{"compound": "Na(110)/ZrSi2(001)", "method": "r²SCAN+rVV10", "film–substrate separation [Å]": 2.39}
{"compound": "Ca(111) on Li2SiO3(100) (lithium metasilicate structure)", "method": "r²SCAN+rVV10", "film–substrate separation [Å]": 2.13}
{"compound": "Cu(001)/AlN(10−10)", "method": "r²SCAN+rVV10", "film–substrate separation [Å]": 2.06}
{"compound": "Re(0001)/Ta3N5(110)", "method": "r²SCAN+rVV10", "film–substrate separation [Å]": 1.41}
{"compound": "Cu(111) on MgO(001) (rock salt structure)", "method": "r²SCAN+rVV10", "film–substrate separation [Å]": 2.55}
{"compound": "Ta(110)/4H-structured SiC(10−10)", "method": "r²SCAN+rVV10", "film–substrate separation [Å]": 1.64}
{"compound": "Al(111)/NbC(001)", "method": "r²SCAN+rVV10", "film–substrate separation [Å]": 2.32}
{"compound": "Cd(0001)/VC(110)", "method": "r²SCAN+rVV10", "film–substrate separation [Å]": 2.32}